DFT results

formula, symmetry, method, result
tin iridium selenide SnIrSe4, "C2/m, No. 12", r2SCAN+rVV10, B0 49 GPa
Y2RuRhAl, Imm2, DFT (r2SCAN), electronic density of states at the Fermi level N(EF) 0.51 per eV per atom
rubidium yttrium plutonium telluride Rb3Y3PuTe8, "R-3m, No. 166", r2SCAN+rVV10, average volume of rubidium atoms by Bader partitioning 30.2 Å3; average volume of yttrium atoms by Bader partitioning 16.5 Å3; average volume of plutonium atoms by Bader partitioning 22.3 Å3; average volume of tellurium atoms by Bader partitioning 50.4 Å3
intermetallic Y2Pd2In3, "C2/m, No. 12", DFT (r2SCAN), electronic density of states at the Fermi level N(EF) 0.59 per eV per atom